Simulation summary

monoclinic Ta₂Sr₃O₈ [C2/c, monoclinic]; r²SCAN; cell volume per atom: 15 Å^3/atom
monoclinic Bi₃LiO₆ [P2₁/c, monoclinic]; r²SCANh; cell volume per atom: 14 Å^3/atom
Sc2Al [P63/mmc]; r²SCAN; cell volume per atom: 21 Å^3/atom
tetragonal Pd₇Mo [I4/mmm, tetragonal]; revTPSS; cell volume per atom: 15 Å^3/atom